Calculated properties

[rev-vdW-DF2] layer of adsorbed COD on the Ir(111) slab, 1.61 nm² cell, cod: 1,5-cyclooctadiene (remark: not checked against measurements; a forced packing, past saturation): average E_ads at 3.7 adsorbates/nm², negative for exothermic adsorption = -1.23 eV, average E_ads at 4.3 adsorbates/nm², negative for exothermic adsorption = -0.45 eV, average E_ads at 5.0 adsorbates/nm², negative for exothermic adsorption = 1.15 eV
[optB88-vdW//rev-vdW-DF2] adsorbed CH2CHCHCH2 on the (0001) surface of ruthenium, 1.02 nm² surface supercell: average E_ads at 1.0 adsorbates/nm², negative for exothermic adsorption = -2.26 eV, average E_ads at 2.0 adsorbates/nm², negative for exothermic adsorption = -2.17 eV, average E_ads at 2.9 adsorbates/nm², negative for exothermic adsorption = -2.12 eV, average E_ads at 3.9 adsorbates/nm², negative for exothermic adsorption = -1.70 eV
[rev-vdW-DF2] CO adlayer on the Si/Ti-terminated C54-TiSi2(131) surface (a < b < c), 1.11 nm² surface supercell (remark: not checked against measurements; the surface itself rearranges; a forced packing, past saturation): average E_ads at 14.5 adsorbates/nm², negative for exothermic adsorption = -0.72 eV
[r2SCAN+rVV10//rev-vdW-DF2] AlCl/NiAl(110), Al/Ni-terminated surface, 0.94 nm² surface supercell (remark: not checked against measurements; lies above a mixture of thinner and denser layers in rev-vdW-DF2): average E_ads at 3.2 adsorbates/nm², negative for exothermic adsorption = -2.92 eV, average E_ads at 4.3 adsorbates/nm², negative for exothermic adsorption = -2.94 eV, average E_ads at 5.3 adsorbates/nm², negative for exothermic adsorption = -2.96 eV